Simulation summary

* cubic titanium(III) nitride (Fm-3m), tungsten diffusion via vacancies, on Ti's site, paired with a vacancy of Ti, rich limits set by the pure elements or spontaneous vacancies, ignoring other compounds: RPBE on r2SCAN geometries (remark: the same calculation in r2SCAN missed its lab check; diffusion in real samples may be far faster) activation energy of diffusion with equilibrium vacancies, Ti-rich 5.62 eV, activation energy of diffusion with equilibrium vacancies, N-rich 3.85 eV
* bare Mo(110), reaction [C4H9S]* + MoO2(acac)2 → acac* + [C4H9S]MoO2(acac) (MoO2(acac)2 = bis(acetylacetonato)dioxomolybdenum) at a full inhibitor layer of butanethiol (bound by BuSH → C4H9S* + ½ H2; 5.9 per nm²), 1.54 nm² cell: rev-vdW-DF2//r2SCAN+rVV10 (remark: not checked against measurements; a structure isn't fully relaxed; from a constrained structure, not a true saddle; its electronic state is in doubt) transition-state energy relative to the separated reactants 6.51 eV, Ea from the adsorbed state 7.19 eV
* a-MoO3 (4.1 OH/nm², model of Mo native oxide) vs. a-HfO2 (6.7 OH/nm²), initial uptake of tetrakis(dimethylamido)hafnium after the inhibitor trimethoxy(propyl)silane (100 Pa; a layer with a one-molecule gap in each cell wherever it stays), precursor at 10 Pa: transition-state theory on r2SCAN+rVV10 (no better than guessing on published processes) (remark: this method missed its lab check on sticking probabilities; first steps on ideal surfaces, not a film's selectivity; one patch of a glass that a learned potential made; the limits are for a further step that takes 1 s or no time; this approach missed its lab check on selectivity; uptake on oxidised Mo is rough) lower-bound log₁₀ uptake-rate ratio, oxidised Mo/HfO2, at 150 °C 4.1, upper limit of the common logarithm of the ratio of the uptake rate on oxidized molybdenum to that on HfO2 at 150 °C 11.6
* the reaction BCl2* → BCl* + Cl* on Ru(0001) precovered with 23.6 B per nm², 1.02 nm² cell: rev-vdW-DF2 (remark: the layer has a lower arrangement that the search missed; the barrier may be too high, as the path starts above the reactants' lowest state; the surface itself rearranges; the layer rearranges into a lower form than its reference; the search may have missed a lower arrangement of the layer) transition-state B–Cl bond length for the bond being broken 2.39 Å, ν‡ (magnitude of the imaginary frequency, fixed slab) 122 cm⁻¹, net QTAIM charge on the adsorbate in the transition state -0.71 e, zero-point vibrational energy correction to the forward reaction barrier -0.02 eV
* cleavage of surface-bound HBr into adsorbed Br and H atoms on the Al-terminated (110) facet of γ-TiAl: rev-vdW-DF2 (remark: this method missed its lab check) forward barrier Ea,fwd, referenced to the adsorbed reactant 0.01 eV, transition-state energy referenced to the vapour-phase reactant -0.28 eV
* a-InGaZnO4 cooled at a rate of 270 × 10¹² K/s, O atom (bonded to 1 In and 2 Ga; 2.46 Å from the defect) at interstitial H (charge -1; as H on metal; nearest metals Ga at 1.7 Å, In at 2.3 Å, Ga at 2.5 Å, Ga at 2.6 Å and Zn at 3.1 Å): LAK on r2SCAN geometries (remark: such values missed their lab check; a learned potential made the glass; usually not the lowest form at this charge) ¹⁷O quadrupolar coupling constant C_Q 5.76 MHz
* amorphous Al2O3 with 7.2 OH per nm², reaction MoCl5 → MoCl4* + Cl* at a full inhibitor layer of ethanethiol (bound by EtSH + OH* → C2H5S* + H2O; 4.5 per nm²), 1.11 nm² cell: r2SCAN+rVV10 (remark: not checked against measurements; from a constrained structure, not a true saddle; one patch of a glass that a learned potential made; the slab has a lower form) transition-state energy relative to the separated reactants 1.04 eV, Ea from the adsorbed state 2.23 eV, inhibitor-induced shift in transition-state energy (inhibited minus uninhibited surface, each at its best site) 2.80 eV
* Cd-doped GaAs (F-43m, 6.9×10²⁰ cm⁻³, 3.12% of Ga sites substituted), periodic array of neutral dopants, at the undoped r2SCAN lattice, no spin-orbit coupling: TASK on r2SCAN geometries (remark: not checked against measurements) hole–dopant scattering potential (rms matrix element × cell volume) for states 0.55 Å⁻¹ apart and 0.27 eV from the band edge 84 eV Å³
* rutile titanium(IV) oxide (P4_2/mnm), interstitial fluorine atom: DD-RSH-CAM distance between F and its nearest neighbor Ti in the -1 charge state 2.10 Å
* m-ZrO2 (100) slab in vacuum (P21/c, 6 cation layers), with 1 × (O replaced by 2 Cl) on each face per 28 Å² cell: HSE06 on r2SCAN+rVV10 geometries (remark: not checked against measurements) surface energy per unit area (mean of both faces, relative to the crystal and free HCl and H2O at 0 K) 0.89 J/m2, ΔE vs. bulk m-phase (P21/c) and free HCl and H2O at 0 K 257.0 meV per cation, E(products) − E(reactants) per O replaced by 2 Cl when the clean slab reacts with HCl and liberates H2O -1.266 eV, size of the vacuum-level shift from one face to the other 0.00 eV, ionization energy shift with respect to the bare film (referenced to the bulk band edge, average of both faces) 1.14 eV
* pair of neutral In and Cs atoms in vacuum, lowest electronic state found, relative to the separate atoms: scalar-relativistic r2SCAN (remark: not checked against measurements) E_int at R = 2.4 Å 1.712 eV, E_int at R = 2.6 Å 0.508 eV, E_int at R = 2.8 Å -0.124 eV, E_int at R = 3 Å -0.428 eV
* monoclinic P21/c HfO2 with 6.25% cation-site Ca doping and 3.12% of O sites vacant for charge compensation, stress-free, one quasi-random Hf30Ca2O62 cell: DFT-LDA (remark: not checked against measurements) orientationally averaged ε∞ 4.84
* reaction AlCl* → Al* + Cl* on Al/Ni-terminated NiAl(110) precovered with 10.7 O per nm², 0.94 nm² cell: rev-vdW-DF2 (remark: this method missed its lab check on clean surfaces' barriers; the surface itself rearranges; only an estimate, as no saddle converged; the clean surface's value is doubtful; the top lies below the separated reactants or products) coverage-induced shift of the transition-state energy from its clean-surface value, both relative to the gas phase -1.53 eV
* amorphous SiO2 of low density, one triplet O2 molecule, at one cell's lowest site, centred 3.14 Å from the nearest atom of the undisturbed glass, closest contact O to O 3.15 Å, at rest: r2SCAN+rVV10 (remark: the glass is a bond-switching model; the search can miss sites where the gas takes an electron or reacts) atoms-in-molecules (AIM) net molecular charge -0.01 e, molecular spin population as a fraction of that of the isolated molecule 1, molecular bond length d 1.225 Å, displacement of the most displaced atom of the amorphous host 0.01 Å, energy cost of deforming the glass 0.00 eV
* amorphous In-Ga-Zn oxide (In:Ga:Zn = 1:3:2), In atom (bonded to 5 O; 3.96 Å from the defect) at an O vacancy holding one H (charge -1; as H on metal; the missing O was bonded to 2 In, 1 Ga and 1 Zn; nearest metals Ga at 1.8 Å, In at 1.9 Å, Zn at 2.6 Å, In at 3.0 Å and Ga at 3.6 Å): HSE06 on r2SCAN geometries (remark: such values missed their lab check, which had only other elements; a learned potential made the glass; it may ionize in a larger cell; metals trap two of the electrons, and in HSE06 such forms are almost never as stable as charge +1) ¹¹⁵In C_Q -259 MHz
* the gas-phase dissociation RhI(CO)3 → RhI(CO)2 + CO: PBE0-D3(BJ)//ωB97X-D3(BJ) (remark: not checked against measurements) energy required to break the bond at T = 0 K 1.52 eV
* amorphous oxide with a metal composition of In:Ga:Zn = 1:3:6, In atom (with a share of the trapped electrons; neighbours O at 2.19, 2.19, 2.25, 2.25 and 2.28 Å; nearest metal Zn at 3.01 Å; 3.05 Å from the defect) at interstitial H (charge -1; as a hydroxyl; nearest metals Ga at 2.3 Å, Zn at 2.4 Å, Zn at 2.7 Å, Zn at 2.8 Å and In at 3.0 Å): r2SCAN ΔSCF (remark: not checked against measurements; a learned potential made the glass; metals trap two of the electrons, and in HSE06 such forms are almost never as stable as charge +1; without the cell's charged background, about 0.2 eV higher per unit of positive charge) In 3d binding energy relative to the average for indium in the defect-free film -0.40 eV
* Al(EtCp) adsorbed on Al/Co-terminated CoAl(110): detailed balance with unit sticking on rev-vdW-DF2 (remark: this method missed its lab check on binding energies) log₁₀ of the desorption rate coefficient in s⁻¹ at 200 °C -15.4, log₁₀ of the desorption rate coefficient in s⁻¹ at 300 °C -9.6, log₁₀ of the desorption rate coefficient in s⁻¹ at 400 °C -5.6
* additional silver atom in the amorphous Na2Si2O5 matrix, mean over cells' lowest sites: PBEsol on r2SCAN geometries (remark: not checked against measurements; a learned potential made the glass) (+1/−1) CTL above the VBM 2.89 eV
* orthorhombic ZrAl (Cmcm): PBEsol + defect scattering theory (remark: not checked against measurements) residual resistivity per at.% excess Zr in the dilute limit, with Zr_Al antisite defects 40.5 uOhm cm, residual resistivity per at.% excess Al in the dilute limit, with Al_Zr antisite defects 39.4 uOhm cm
* Cl adatom layer on CoSi2(110) terminated by both Co and Si atoms, 1.21 nm² cell: rev-vdW-DF2 (remark: lies above a mixture of thinner and denser layers in rev-vdW-DF2) WF at 12.4 per nm² 5.41 eV, layer-averaged Bader charge of the adsorbates at a surface density of 12.4 nm⁻² -0.60 e
* amorphous Si3N4 surface with 4.3 NH2 nm⁻² and 4.3 NH nm⁻², reaction [C6H5S]* + Mo(CO)6 → [C6H5S]Mo(CO)5* + CO at a full inhibitor layer of benzenethiol (bound by PhSH + NH2* → C6H5S* + NH3; 3.4 per nm²), less one molecule per cell,, 1.16 nm² cell, gas at 10 Pa: transition-state theory on r2SCAN+rVV10 (remark: not checked against measurements; from a constrained structure, not a true saddle; its edge-sharing tetrahedra may be unusually reactive; one patch of a glass that a learned potential made; the slab has a lower form; with estimated vibrations) log10(net TOF / s⁻¹) at 150 °C, without competing reactions -22.1, log10(net TOF / s⁻¹) at 250 °C, without competing reactions -18.0, log10(net TOF / s⁻¹) at 350 °C, without competing reactions -15.2
* AlN(10-10) with NH2 and H coadsorbed one per site on all first-layer Al and N atoms respectively, band of the Al-N stretch of NH2 bonded to Al (mixed with the motion of the slab's own bonds; one mode per cell) at the reacting site after the step N-H* + Hf(NEtMe)4 → N-Hf(NEtMe)3* + HNEtMe, 0.9 nm² cell: rev-vdW-DF2 (remark: the product may have lower forms) average length of the bonds undergoing the stretching vibration 1.839 Å
* aminated m-HfO2(001) surface with bridging NH2 and bridging OH coverages of 3.8 and 3.8 nm⁻², respectively, Hf atom (in Cl3Hf; bonded to 3 Cl, and to N and 2 O of the surface) of the adsorbed product of the step N-H* + HfCl4 → N-HfCl3* + HCl, coverage 0.95 per nm²: HSE06 ΔSCF on r2SCAN+rVV10 geometries (remark: its lab check passed, but had no case like this; the surface is metastable, as it has a lower form; its calibration, in a metal, may not carry over; the product may have lower forms; less sure for a transition metal in a compound) Hf 4f7/2 binding energy (referenced to the vacuum level of the adsorbate-free surface, calibrated to one measured line) 20.95 eV
* Ga-doped wurtzite Al0.67Sc0.33N with Ga on 8.33% of cation sites, (0001) film at +3% biaxial strain, one quasi-random Al28Sc16Ga4N48 cell: r2SCAN+rVV10 (remark: not checked against measurements) piezoelectrically stiffened longitudinal sound velocity along the c axis 8.14 km/s
* gaseous WCl4, name: tungsten tetrachloride: ωB97M-V//ωB97X-D3(BJ) (remark: the singlet is spin-contaminated, so the true gap is probably about twice this) relative electronic energy of the singlet (triplet = 0) 0.31 eV
* MoH + O channel of gas-phase Mo(O)H dissociation: ωB97M-V//ωB97X-D3(BJ) (remark: not checked against measurements) energy required to break the bond at T = 0 K 5.80 eV
* *CH4 → *CH3 + *H on the Hf/N-terminated HfN(100) facet: rev-vdW-DF2 transition-state C–H bond length for the bond being broken 1.57 Å, ν‡ (magnitude of the imaginary frequency, fixed slab) 1121 cm⁻¹, net QTAIM charge on the adsorbate in the transition state -0.58 e, zero-point vibrational energy correction to the forward reaction barrier -0.16 eV
* HCl adsorbed on a free monolayer of MoS2, with one top S in 16 missing, coverage 0.72 per nm², intact: RPA@PBEsol//r2SCAN+rVV10 (remark: not checked against measurements) adsorption energy E_ads (negative = exothermic) -0.15 eV
* aqueous cleavage of the Sn-O bond of Sn(OH)3-OGa(OH)2(H2O) (a cluster model of an oxide of In, Ga, Zn or Sn, such as IGZO or ITO) by H3PO4, 3 further explicit waters, etchant at 1 mol/L, a path on which the metal first binds the new group: LC-ωPBE-D3(BJ)/SMD//B3LYP-D4 (remark: this method missed its lab check; rough, as its top isn't a saddle; the metal has fewer neighbors than in many solids, so may react far more easily than its film; the metal may hold too few waters; ωB97M-V's barriers on metals are below measured ones; forms with a further bridge, which can be much lower, were left out) Gibbs free energy barrier at 25 °C (largest rise from the reactants or any preceding minimum) 57.3 kJ mol⁻¹, decadic logarithm of the Eyring–Polanyi rate per bond in s⁻¹ at 25 °C with etchant at 1 mol dm⁻³ 2.8
* H-terminated Ge(110) (apart from the reaction site), band of the rock of SiH3 bonded to Ge (2 modes per cell) at the reacting site before the step SiH3* → SiH* + H2(g) (at two bonded surface atoms (Ge-SiH3 and Ge-H)), 1.4 nm² cell: GGA-PBEsol intensity-weighted average harmonic wavenumber 465 cm⁻¹
* the reaction AlH2(CH2CHCH2)* → AlH2* + CH2CHCH2* on Al/Ir-terminated IrAl(110): harmonic transition-state theory on RPBE//rev-vdW-DF2 (remark: a bond is so stretched that an adsorbate may be little more than its pieces; the barrier may be far too high, as the path may not begin at the reactant's lowest pose; an earlier saddle may be higher) log10 of the forward rate coefficient in s⁻¹ at 200 °C -7.6, log10 of the forward rate coefficient in s⁻¹ at 300 °C -4.3, log10 of the forward rate coefficient in s⁻¹ at 400 °C -2.1, 300 °C reverse rate constant per site at unit coverages, log10(k/s⁻¹) -3.6